First-principles data

| Formula | Symmetry | System | Functional | Remark | Result |
|---|---|---|---|---|---|
| ZnGa3HfN5 | R3m | temperature: 300 | r2SCAN+rVV10 | - | lattice thermal conductivity in its best direction at 300 K by the Boltzmann equation in r2SCAN 29.81 W/(m K); mean lattice thermal conductivity with one isotope of each element at 300 K by the Boltzmann equation in r2SCAN 25.76 W/(m K); share of the heat-carrying phonons' scattering that is by four-phonon collisions at 300 K by the Boltzmann equation in r2SCAN 8.3 %; free path beyond which half of the heat is carried at 300 K by the Boltzmann equation in r2SCAN 49.7 nm; lattice thermal conductivity along a at 300 K by the Boltzmann equation in r2SCAN 29.81 W/(m K); lattice thermal conductivity along b at 300 K by the Boltzmann equation in r2SCAN 29.81 W/(m K) |
| HgCdTe2 | I-42d | temperature: 300 | r2SCAN | - | lattice thermal conductivity in its best direction at 300 K by the Boltzmann equation in r2SCAN 0.91 W/(m K); mean lattice thermal conductivity with one isotope of each element at 300 K by the Boltzmann equation in r2SCAN 0.86 W/(m K); share of the heat-carrying phonons' scattering that is by four-phonon collisions at 300 K by the Boltzmann equation in r2SCAN 36.0 %; free path beyond which half of the heat is carried at 300 K by the Boltzmann equation in r2SCAN 46.1 nm; lattice thermal conductivity along a at 300 K by the Boltzmann equation in r2SCAN 0.83 W/(m K); lattice thermal conductivity along b at 300 K by the Boltzmann equation in r2SCAN 0.83 W/(m K) |
| CdZnO2 | I-42d | temperature: 300 | r2SCAN | - | lattice thermal conductivity in its best direction at 300 K by the Boltzmann equation in r2SCAN 11.20 W/(m K); mean lattice thermal conductivity with one isotope of each element at 300 K by the Boltzmann equation in r2SCAN 11.12 W/(m K); share of the heat-carrying phonons' scattering that is by four-phonon collisions at 300 K by the Boltzmann equation in r2SCAN 12.7 %; free path beyond which half of the heat is carried at 300 K by the Boltzmann equation in r2SCAN 48.7 nm; lattice thermal conductivity along a at 300 K by the Boltzmann equation in r2SCAN 11.20 W/(m K); lattice thermal conductivity along b at 300 K by the Boltzmann equation in r2SCAN 11.20 W/(m K) |
| CrIrTeO$_6$ | P4$_2$nm, no. 102 | temperature: 300 | r2SCAN | without scattering by spins | lattice thermal conductivity in its best direction at 300 K by the Boltzmann equation in r2SCAN 22.47 W/(m K); mean lattice thermal conductivity with one isotope of each element at 300 K by the Boltzmann equation in r2SCAN 19.47 W/(m K); lattice thermal conductivity along a at 300 K by the Boltzmann equation in r2SCAN 17.68 W/(m K); lattice thermal conductivity along b at 300 K by the Boltzmann equation in r2SCAN 17.68 W/(m K); lattice thermal conductivity along c at 300 K by the Boltzmann equation in r2SCAN 22.47 W/(m K) |
| HgZnTe$_2$ | I$\bar{4}$2d, no. 122 | temperature: 300 | r2SCAN+rVV10 | - | lattice thermal conductivity in its best direction at 300 K by the Boltzmann equation in r2SCAN 1.13 W/(m K); mean lattice thermal conductivity with one isotope of each element at 300 K by the Boltzmann equation in r2SCAN 1.08 W/(m K); share of the heat-carrying phonons' scattering that is by four-phonon collisions at 300 K by the Boltzmann equation in r2SCAN 30.6 %; free path beyond which half of the heat is carried at 300 K by the Boltzmann equation in r2SCAN 40.8 nm; lattice thermal conductivity along a at 300 K by the Boltzmann equation in r2SCAN 1.04 W/(m K); lattice thermal conductivity along b at 300 K by the Boltzmann equation in r2SCAN 1.04 W/(m K) |
| MgAl2SiN4 | Pmn21 | temperature: 300 | r2SCAN+rVV10 | - | lattice thermal conductivity in its best direction at 300 K by the Boltzmann equation in r2SCAN 109.91 W/(m K); mean lattice thermal conductivity with one isotope of each element at 300 K by the Boltzmann equation in r2SCAN 110.51 W/(m K); share of the heat-carrying phonons' scattering that is by four-phonon collisions at 300 K by the Boltzmann equation in r2SCAN 1.9 %; free path beyond which half of the heat is carried at 300 K by the Boltzmann equation in r2SCAN 269.8 nm; lattice thermal conductivity along a at 300 K by the Boltzmann equation in r2SCAN 105.50 W/(m K); lattice thermal conductivity along b at 300 K by the Boltzmann equation in r2SCAN 101.67 W/(m K) |
| lanthanum tantalate (LaTaO$_4$) | P2$_1$/c, no. 14 | temperature: 300 | r2SCAN | - | lattice thermal conductivity in its best direction at 300 K by the Boltzmann equation in r2SCAN 1.70 W/(m K); mean lattice thermal conductivity with one isotope of each element at 300 K by the Boltzmann equation in r2SCAN 1.50 W/(m K); share of the heat-carrying phonons' scattering that is by four-phonon collisions at 300 K by the Boltzmann equation in r2SCAN 10.3 %; free path beyond which half of the heat is carried at 300 K by the Boltzmann equation in r2SCAN 8.8 nm; lattice thermal conductivity along a at 300 K by the Boltzmann equation in r2SCAN 1.35 W/(m K); lattice thermal conductivity along b at 300 K by the Boltzmann equation in r2SCAN 1.70 W/(m K) |
| perovskite calcium hafnate | - | - | r2SCAN | - | lattice thermal conductivity in its best direction at 300 K by the Boltzmann equation in r2SCAN 5.26 W/(m K) |
| Au$_3$SbS$_3$ | R3c, no. 161 | temperature: 300 | r2SCAN+rVV10 | - | lattice thermal conductivity in its best direction at 300 K by the Boltzmann equation in r2SCAN 1.38 W/(m K); mean lattice thermal conductivity with one isotope of each element at 300 K by the Boltzmann equation in r2SCAN 1.08 W/(m K); share of the heat-carrying phonons' scattering that is by four-phonon collisions at 300 K by the Boltzmann equation in r2SCAN 22.7 %; free path beyond which half of the heat is carried at 300 K by the Boltzmann equation in r2SCAN 23.8 nm; lattice thermal conductivity along a at 300 K by the Boltzmann equation in r2SCAN 0.93 W/(m K); lattice thermal conductivity along b at 300 K by the Boltzmann equation in r2SCAN 0.93 W/(m K) |
| CsAgIn2Te4 | C2/c | temperature: 300 | r2SCAN | - | lattice thermal conductivity in its best direction at 300 K by the Boltzmann equation in r2SCAN 0.40 W/(m K); mean lattice thermal conductivity with one isotope of each element at 300 K by the Boltzmann equation in r2SCAN 0.32 W/(m K); share of the heat-carrying phonons' scattering that is by four-phonon collisions at 300 K by the Boltzmann equation in r2SCAN 21.0 %; free path beyond which half of the heat is carried at 300 K by the Boltzmann equation in r2SCAN 19.2 nm; lattice thermal conductivity along a at 300 K by the Boltzmann equation in r2SCAN 0.40 W/(m K); lattice thermal conductivity along b at 300 K by the Boltzmann equation in r2SCAN 0.35 W/(m K) |
| Cs2PbGe | P-42c | temperature: 300 | r2SCAN | - | lattice thermal conductivity in its best direction at 300 K by the Boltzmann equation in r2SCAN 0.21 W/(m K); mean lattice thermal conductivity with one isotope of each element at 300 K by the Boltzmann equation in r2SCAN 0.19 W/(m K); share of the heat-carrying phonons' scattering that is by four-phonon collisions at 300 K by the Boltzmann equation in r2SCAN 8.0 %; free path beyond which half of the heat is carried at 300 K by the Boltzmann equation in r2SCAN 19.5 nm; lattice thermal conductivity along a at 300 K by the Boltzmann equation in r2SCAN 0.19 W/(m K); lattice thermal conductivity along b at 300 K by the Boltzmann equation in r2SCAN 0.19 W/(m K) |
| Sc$_2$Ti$_2$O$_7$ | C2/m, no. 12 | - | r2SCAN | - | lattice thermal conductivity in its best direction at 300 K by the Boltzmann equation in r2SCAN 7.58 W/(m K) |